DFT results

1. wurtzite cadmium(II) selenide in P63mc, -1% isotropic strain within the (10-10) plane: PBEsol computed direct gap Eg,dir 0.535 eV; vs experimental value: unstrained CdSe (hexagonal, P63mc): band gap 1.74 eV
2. InGa2AlSb4 in Amm2: DD-r2SCANH computed direct gap Eg,dir 0.714 eV
3. W3MoS5Se3 in P3m1, uniaxially strained by +1.6% along [11-20]: HSE06+D3(BJ) computed direct gap Eg,dir 1.630 eV, energy relative to the unstrained structure 3.381 meV atom⁻¹, uniaxial tensile stress (negative in compression) 3.792 GPa
4. Sc5Ga3N8 in Immm, in the Sc5Al3N8 lattice: HSE06 computed direct gap Eg,dir 1.733 eV
5. MgZn3S2Te2 in R3m: HISS+SOC computed direct gap Eg,dir 1.472 eV
6. Cs4Zn2SnSi in Amm2: r2SCAN computed direct gap Eg,dir 0.735 eV
7. Pb4Cd2Se5Te in P-3m1: HSE06 computed direct gap Eg,dir 0.927 eV
8. InGaB2As3Sb in Cm: HSE06 (remark: doubtful) computed direct gap Eg,dir 0.339 eV
9. caesium iodide (CsI) in P63/mmc: GLLB-SC computed direct gap Eg,dir 7.477 eV; vs experimental value: CsI (B2 (CsCl type), Pm-3m): band gap 6.4 eV (at zero pressure)
10. Bi2InO4F in C2/m: LDA computed direct gap Eg,dir 2.274 eV
11. Li2HgSnSeTe3 in Cm, uniaxially strained by +1.6% along [010]: GW (G0W0@r2SCAN) computed direct gap Eg,dir 1.425 eV
12. Al2InGa2As5 in Cm, +1.2% isotropic strain within the (010) plane: DD-PBE0 computed direct gap Eg,dir 1.010 eV
13. ZrS2Br2 in C2/m, +2% biaxial strain in the (001) plane: rVV10 computed direct gap Eg,dir 1.361 eV
14. La3Au3SbP2H3 in R3, in the La3Au3SbAs2H3 lattice: PBEsol+D3(BJ) computed direct gap Eg,dir 0.411 eV
15. Sc3InO6 in R-3: PBEsol computed direct gap Eg,dir 4.182 eV
16. γ-magnesium orthogermanate, uniaxially strained by +3.6% along [001]: DD-r2SCANH computed direct gap Eg,dir 6.648 eV; vs experimental value: Mg2GeO4 (spinel, Fd-3m): optical gap 5.1 eV (film, spectroscopic ellipsometry)